DFT results

DFT (r2SCAN) predicts that LuGaCl6 (C2) (remark: doubtful: it includes the strain energy of another functional's geometry) has an enthalpy of formation of -1.9 eV per atom. vdW-DF-cx predicts that InAl2As2Sb (Cm) (remark: doubtful: it includes the strain energy of another functional's geometry) has an enthalpy of formation of -0.2 eV per atom. hybrid DFT (HSE06) predicts that PbBiTe3 (P21/m) (remark: doubtful: it includes the strain energy of another functional's geometry) has an enthalpy of formation of -0.2 eV per atom. DFT (LDA) gives C14H10N2 (P21/c) (remark: doubtful: it includes the strain energy of another functional's geometry) an enthalpy of formation of -0.1 eV per atom. hybrid DFT (HSE06) predicts that Ni2CuZn (Fm-3m) has an enthalpy of formation of -0.1 eV per atom. SevenNet-l3i5 (machine-learned potential) gives EuPd6Bi (Cmmm) an enthalpy of formation of -0.4 eV per atom. r2SCAN+rVV10 predicts that Sr2NiSeO6 (I4/m) (remark: not the ground state; doubtful: it includes the strain energy of another functional's geometry) has an enthalpy of formation of -2.0 eV per atom. MACE-MPA-0 (machine-learned potential) predicts that CrTi2ZrN4 (R3m) has an enthalpy of formation of -1.4 eV per atom. mBEEF gives Y2Pt4ZnGa3 (P-4m2) (remark: doubtful: it includes the strain energy of another functional's geometry) an enthalpy of formation of -1.1 eV per atom. MACE-MPA-0 (machine-learned potential) gives Cu3Ni (P63/mmc) an enthalpy of formation of 0.0 eV per atom. PBEsol+D3(BJ) predicts that chalcopyrite silver gallium disulfide (I-42d) (remark: doubtful: it includes the strain energy of another functional's geometry) has an enthalpy of formation of -0.6 eV per atom. In experiments on it, the formation enthalpy is -302.8 kJ/mol, or -0.7846 eV/atom (298 K, EMF). optB88-vdW predicts that MoPdSe4 (P21/c) (remark: doubtful: it includes the strain energy of another functional's geometry) has an enthalpy of formation of -0.3 eV per atom. OFR2 predicts that Zr3Ga4 (Immm) (remark: doubtful: it includes the strain energy of another functional's geometry) has an enthalpy of formation of -0.6 eV per atom. r2SCAN+D3(BJ) gives ZrNiBi (Cmcm) an enthalpy of formation of -0.4 eV per atom. GAM gives BaLaNiAsO6 (Cm) (remark: doubtful: it includes the strain energy of another functional's geometry) an enthalpy of formation of -1.7 eV per atom. MACE-MPA-0 (machine-learned potential) gives Na2O (P42/mnm) an enthalpy of formation of -1.3 eV per atom. Experimentally, Na2O (Fm-3m) has a formation enthalpy of -414.22 kJ/mol (298.15 K). PET-OMAD-S (machine-learned potential) gives ordered Zn0.5Mg0.5S0.25Se0.75 (P3m1) an enthalpy of formation of -1.0 eV per atom. DFT (r2SCAN) predicts that Rh6SnPb (Cm) has an enthalpy of formation of -0.1 eV per atom. DFT (PBEsol) gives LiScTaCoCu2Al3 (Pm) an enthalpy of formation of -0.2 eV per atom. hybrid DFT (HSE06) predicts that Cu2ZnSnSTe3 (Cm) (remark: doubtful: it includes the strain energy of another functional's geometry) has an enthalpy of formation of -0.4 eV per atom. TM gives FeCoPtNi5 (Pmm2) (remark: doubtful: it includes the strain energy of another functional's geometry) an enthalpy of formation of -0.1 eV per atom. MACE-MPA-0 (machine-learned potential) predicts that TiNb3Co7Cu (R3m) has an enthalpy of formation of -0.2 eV per atom. SCAN predicts that Ca2AgBiSe4 (P2/m) has an enthalpy of formation of -1.2 eV per atom. hybrid DFT (HSE06) gives Zr4PbSiN2 (P2/m) an enthalpy of formation of -1.1 eV per atom. MACE-MPA-0 (machine-learned potential) gives Co4Pt5Cu (P4/mmm) an enthalpy of formation of -0.1 eV per atom. DFT (PBEsol) gives CsNa2AsO4 (I-42m) an enthalpy of formation of -1.7 eV per atom. MACE-MPA-0 (machine-learned potential) gives SmCo3B2 (P6/mmm) an enthalpy of formation of -0.4 eV per atom. DFT (r2SCAN) gives ordered Sn0.2Ge0.2Si0.6 (C2/m) an enthalpy of formation of 0.1 eV per atom. PET-OMat-S (machine-learned potential) predicts that Co3Al2Si (P-3m1) has an enthalpy of formation of -0.6 eV per atom. DFT (PBEsol) predicts that CoNi2Cu3Al6 (Pm) has an enthalpy of formation of -0.4 eV per atom. rev-vdW-DF2 predicts that CrMn2Br6 (C2/m) has an enthalpy of formation of -0.9 eV per atom. r2SCAN+rVV10 predicts that Hf6WSi (Pm-3) (remark: doubtful: it includes the strain energy of another functional's geometry) has an enthalpy of formation of 0.0 eV per atom.